According to DD-r2SCANH+SOC, InSb3S6 (space group Cmc21) has a theoretical widest gap in the density of states around EF of 1.927 eV and a theoretical HOMO-LUMO energy gap ΔEHL of 1.927 eV.
At the PBEsol level, La2YIn3Se5S (space group P1) (remark: doubtful) shows a me* of 0.82 m0.
According to rev-vdW-DF2, the (100) surface plane of HfZrNb2Si2 (space group I4mm) (film thickness 5.7 Å) has an electronic DOS in a window of about ±0.2 eV centered on the Fermi energy of 1.052 states/eV per atom.
At the PET-OMat-S (machine-learned potential) level, the Ge_Sn defect in Ag3SnSe3 (space group R-3) (1/4 substitution) shows a substitution energy E_sub of 0.6 eV.